Calculations on Cd5SeS4 [R3m] with r2SCAN+rVV10 yield a binding energy of a hydrogen-like donor of 24.3 meV, an orbital radius of a hydrogen-like donor of 32.3 Å and a static permittivity that screens a point charge of 9.1.
With r2SCAN+rVV10, we obtain for MgHgZn2Se4 [I-4] a binding energy of a hydrogen-like donor of 15.3 meV, an orbital radius of a hydrogen-like donor of 43.4 Å and a static permittivity that screens a point charge of 10.8.
Calculations on tetragonal Ge1 Li2 S4 Sr1 [I-42m] with DFT (r2SCAN) yield a binding energy of a hydrogen-like donor of 92.7 meV, an orbital radius of a hydrogen-like donor of 8.7 Å and a static permittivity that screens a point charge of 9.1.
Calculations on cubic In3 O6 Sc1 [Ia-3] with DFT (r2SCAN) yield a binding energy of a hydrogen-like donor of 29.3 meV, an orbital radius of a hydrogen-like donor of 19.4 Å and a static permittivity that screens a point charge of 12.6.
With r2SCAN+rVV10, we obtain for orthorhombic Ba1 Cu1 La1 Te3 [Pnma] a binding energy of a hydrogen-like donor of 48.1 meV, an orbital radius of a hydrogen-like donor of 10.5 Å and a static permittivity that screens a point charge of 14.4.
With DFT (r2SCAN), we obtain for monoclinic LiErO2 a binding energy of a hydrogen-like donor of 56.05 meV, an orbital radius of a hydrogen-like donor of 10.1 Å and a static permittivity that screens a point charge of 12.8.
Calculations on orthorhombic Ga1 Mg2 N4 P1 [Pmn21] with DFT (r2SCAN) yield a binding energy of a hydrogen-like donor of 69.6 meV, an orbital radius of a hydrogen-like donor of 11.9 Å and a static permittivity that screens a point charge of 8.6.
With DFT (r2SCAN), we obtain for Ca3Sn2O7 [Cmc21] a binding energy of a hydrogen-like donor of 47.8 meV, an orbital radius of a hydrogen-like donor of 11.1 Å and a static permittivity that screens a point charge of 13.5.
Calculations on La2MgO2Se2 [P-4m2] with DFT (r2SCAN) yield a binding energy of a hydrogen-like donor of 101.0 meV, an orbital radius of a hydrogen-like donor of 4.6 Å and a static permittivity that screens a point charge of 15.8.
Calculations on cubic Cd1 Mg3 Se4 [P-43m] with r2SCAN+rVV10 yield a binding energy of a hydrogen-like donor of 55.0 meV, an orbital radius of a hydrogen-like donor of 18.1 Å and a static permittivity that screens a point charge of 7.3.
Calculations on monoclinic In2 Li2 Se6 Si1 [Cc] with DFT (r2SCAN) yield a binding energy of a hydrogen-like donor of 59.9 meV, an orbital radius of a hydrogen-like donor of 12.8 Å and a static permittivity that screens a point charge of 9.5.
With r2SCAN+rVV10, we obtain for hexagonal In1 S1 [P63/mmc] a binding energy of a hydrogen-like donor of 35.2 meV, an orbital radius of a hydrogen-like donor of 23.9 Å and a static permittivity that screens a point charge of 8.5.
With DFT (r2SCAN), we obtain for tetragonal Cd2 Se1 Te1 [P-4m2] a binding energy of a hydrogen-like donor of 11.3 meV, an orbital radius of a hydrogen-like donor of 60.0 Å and a static permittivity that screens a point charge of 10.6.
With DFT (r2SCAN), we obtain for monoclinic Al2 Mg1 N4 Si1 [Pc] a binding energy of a hydrogen-like donor of 81.5 meV, an orbital radius of a hydrogen-like donor of 10.8 Å and a static permittivity that screens a point charge of 8.2.
Calculations on tetragonal Na2 S4 Sn1 Zn1 [I-4] with DFT (r2SCAN) yield a binding energy of a hydrogen-like donor of 100.7 meV, an orbital radius of a hydrogen-like donor of 9.6 Å and a static permittivity that screens a point charge of 7.6.
Calculations on hexagonal Ba3 O9 Sb2 Zn1 [P63/mmc] with DFT (r2SCAN) yield a binding energy of a hydrogen-like donor of 15.7 meV, an orbital radius of a hydrogen-like donor of 22.7 Å and a static permittivity that screens a point charge of 19.9.
Calculations on CuAlTeS [I212121] with r2SCAN+rVV10 yield a binding energy of a hydrogen-like donor of 41.4 meV, an orbital radius of a hydrogen-like donor of 18.5 Å and a static permittivity that screens a point charge of 9.4.
Calculations on trigonal Li2 Se2 Sr1 [P-3m1] with DFT (r2SCAN) yield a binding energy of a hydrogen-like donor of 249.1 meV, an orbital radius of a hydrogen-like donor of 3.3 Å and a static permittivity that screens a point charge of 8.9.
With DFT (r2SCAN), we obtain for rhombohedral Nd1 O2 Rb1 [R-3m] a binding energy of a hydrogen-like donor of 55.54 meV, an orbital radius of a hydrogen-like donor of 8.0 Å and a static permittivity that screens a point charge of 16.4.
With r2SCAN+rVV10, we obtain for orthorhombic Na2 P1 Rb1 [Pmmn] a binding energy of a hydrogen-like donor of 19.3 meV, an orbital radius of a hydrogen-like donor of 34.5 Å and a static permittivity that screens a point charge of 10.8.
With DFT (r2SCAN), we obtain for orthorhombic ZnGeN2 [Pna21] a binding energy of a hydrogen-like donor of 29.4 meV, an orbital radius of a hydrogen-like donor of 24.4 Å and a static permittivity that screens a point charge of 10.0.
With DFT (r2SCAN), we obtain for monoclinic In2 Na2 S6 Si1 [Cc] a binding energy of a hydrogen-like donor of 118.7 meV, an orbital radius of a hydrogen-like donor of 8.3 Å and a static permittivity that screens a point charge of 7.6.
Calculations on orthorhombic S3 Sr2 Zn1 [Pnma] with DFT (r2SCAN) yield a binding energy of a hydrogen-like donor of 66.1 meV, an orbital radius of a hydrogen-like donor of 9.2 Å and a static permittivity that screens a point charge of 11.9.
With DFT (r2SCAN), we obtain for ilmenite-type ZnGeO3 a binding energy of a hydrogen-like donor of 21.9 meV, an orbital radius of a hydrogen-like donor of 23.4 Å and a static permittivity that screens a point charge of 14.0.
Calculations on monoclinic S1 Se2 Zn3 [Cc] with DFT (r2SCAN) yield a binding energy of a hydrogen-like donor of 25.3 meV, an orbital radius of a hydrogen-like donor of 30.8 Å and a static permittivity that screens a point charge of 9.2.
Calculations on monoclinic Bi2 In3 S7 [C2/m] with r2SCAN+rVV10 yield a binding energy of a hydrogen-like donor of 8.3 meV, an orbital radius of a hydrogen-like donor of 27.1 Å and a static permittivity that screens a point charge of 33.0.
Calculations on orthorhombic Se1 Si1 [Cmc21] with DFT (r2SCAN) yield a binding energy of a hydrogen-like donor of 104.1 meV, an orbital radius of a hydrogen-like donor of 7.5 Å and a static permittivity that screens a point charge of 9.4.
With DFT (r2SCAN), we obtain for Mg2HgZnS4 [I-42m] a binding energy of a hydrogen-like donor of 41.7 meV, an orbital radius of a hydrogen-like donor of 18.8 Å and a static permittivity that screens a point charge of 9.2.
With r2SCAN+rVV10, we obtain for trigonal Bi2 S5 Sr2 [P-3m1] a binding energy of a hydrogen-like donor of 18.8 meV, an orbital radius of a hydrogen-like donor of 14.5 Å and a static permittivity that screens a point charge of 27.1.
With DFT (r2SCAN), we obtain for tetragonal Be1 Ga2 S4 [I-42m] a binding energy of a hydrogen-like donor of 55.3 meV, an orbital radius of a hydrogen-like donor of 15.2 Å and a static permittivity that screens a point charge of 8.6.
With r2SCAN+rVV10, we obtain for tetragonal Al1 Na1 Te2 [I4/mcm] a binding energy of a hydrogen-like donor of 24.8 meV, an orbital radius of a hydrogen-like donor of 20.4 Å and a static permittivity that screens a point charge of 14.3.
With r2SCAN+rVV10, we obtain for monoclinic Cd1 Mg2 Te5 Zn2 [C2] a binding energy of a hydrogen-like donor of 26.7 meV, an orbital radius of a hydrogen-like donor of 29.9 Å and a static permittivity that screens a point charge of 9.0.